formula & space group & case & theory & remark & result \\
\hline
Rb$_{3}$AuBr$_{2}$ & #139 & Na$_{\mathrm{Rb}}$ defect (next to 4 Au and 2 Br), 1 in 15 & DFT-HSE06 & doubtful: it includes the strain energy of another functional's geometry & substitutional energy 0.53 eV \\
ScNb$_{2}$O$_{6}$(001) surface & #14 & 8.5 Å film & DFT-PBEsol & - & surface energy 0.91 J/m² \\
Hf$_{2}$TiC$_{2}$ & #12 & - & DFT-PBEsol & - & lowest ω$_{opt}$(Γ) (< 0 if imaginary) 131.7 cm-1 \\
HfPtS$_{3}$Se & #6 & ultrathin sheet, 2 layers & HSE06+D3 & - & electron effective mass m* 0.37 m₀ \\
Nb$_{4}$Co$_{3}$RuAl$_{2}$ & #5 & - & DFT-r2SCAN & - & mass per unit volume 7.898 g/cm³; average nearest-neighbor distance 2.416 Å; lattice constant a 8.304 Å; b-axis length 5.107 Å; lattice constant c 7.969 Å; β (conventional cell) 118.9 ° \\
Na$_{9}$Ta$_{2}$VTe$_{12}$ & #156 & - & DFT-r2SCAN & - & electron effective mass m* 0.89 m₀ \\
HfMn$_{4}$Ga & #216 & Ga$_{\mathrm{Hf}}^{0}$ defect, 24-atom cell & DFT-PBEsol & - & density of states within about 0.4 eV of the Fermi energy 1.254 states/eV per atom; spin polarization P close to the Fermi level 18.42 %; total spin magnetic moment of the cell 5.986 Bohr magnetons; maximum spin magnetic moment on a single atom 0.804 Bohr magnetons \\
Ti$_{3}$RhPt$_{2}$(101) surface & #123 & 10.9 Å film & DFT-PBEsol & - & surface energy 2.48 J/m² \\
La$_{4}$Ir$_{3}$RhAu$_{2}$ & #8 & - & PBEsol+DMFT & - & maximum dynamically screened moment of a d shell in the paramagnetic state 0.034 Bohr magnetons; maximum equal-time d-shell moment 1.196 Bohr magnetons; ratio of the quasiparticle effective mass to the band mass 1.017 \\
SnSi$_{2}$Ge$_{3}$ & #115 & Vac$_{\mathrm{Si}}^{0}$ defect (site 1 of 2), 24-atom cell, from the pure elements & DFT-HSE06 & doubtful: it includes the strain energy of another functional's geometry & energy of formation 3.19 eV \\
LuCrO4 & I41/amd & (110) surface, 7.4 Å film & DFT-PBEsol & - & surface energy 0.78 J/m² \\
AgSAsO & P21 & neutral Ag vacancy (site 2 of 2), 32-atom cell, from the pure elements & DFT-HSE06 & doubtful: it includes the strain energy of another functional's geometry & energy of formation 1.20 eV \\
Zr$_{5}$In$_{3}$ & #193 & - & r²SCAN+SOC & - & density of states within about 0.4 eV of the Fermi energy 0.967 states/eV per atom \\
CaScPt$_{2}$Al & #119 & Ca$_{\mathrm{Sc}}^{0}$ defect, 45-atom cell & DFT-HSE06 & - & density of states within about 0.4 eV of the Fermi energy 0.419 states/eV per atom \\
ZrTi$_{3}$Se$_{8}$ & - & Al$_{\mathrm{Ti}}$ defect in a sheet, 1 in 9 & DFT-HSE06 & - & workfunction 5.99 eV \\
K2HgTe2 & C2/m & (010) surface, 10.6 Å film & PBEsol+D3 & - & E$_{vac}$ − E$_{CBM}$ 2.99 eV \\
Zr8NO3 & C2/m & neutral Zr vacancy (site 2 of 3), 36-atom cell & DFT-r2SCAN & - & density of states within about 0.4 eV of the Fermi energy 0.496 states/eV per atom \\
AuO(110) surface & #88 & 12.0 Å film & PET-OMat-S (machine-learned potential) & - & surface energy 0.41 J/m² \\
SnSi$_{5}$C$_{4}$Ge$_{2}$ & #25 & Vac$_{\mathrm{C}}^{0}$ defect (site 1 of 4), 48-atom cell, from the pure elements & SevenNet-0 (machine-learned potential) & doubtful: it relaxed to a cell whose proportions differ from the given one's by over 8% & energy of formation 1.03 eV \\
Y$_{8}$SiSe$_{3}$S$_{4}$ & #166 & - & r²SCAN+SOC & - & density of states within about 0.4 eV of the Fermi energy 0.359 states/eV per atom \\
D019 Fe$_{3}$Sn & - & Cd$_{\mathrm{Fe}}$ defect, 1 in 18 & DFT-PBEsol & - & density of states within about 0.4 eV of the Fermi energy 0.792 states/eV per atom; spin polarization P close to the Fermi level -27.62 %; total spin magnetic moment of the cell 38.05 Bohr magnetons; maximum spin magnetic moment on a single atom 2.359 Bohr magnetons \\
HfRuPdGa(100) surface & #119 & 6.3 Å film & r²SCAN+rVV10 & - & workfunction 4.32 eV \\
Ag2CdGeTe4 & I-4 & neutral Ge-on-Cd antisite, 32-atom cell, from the pure elements & DFT-r2SCAN & - & energy of formation 1.79 eV \\
MgSn$_{2}$HgTe$_{4}$ & #10 & Vac$_{\mathrm{Hg}}^{0}$ defect, 32-atom cell, from the pure elements & BLYP & doubtful: it includes the strain energy of another functional's geometry & energy of formation -0.20 eV \\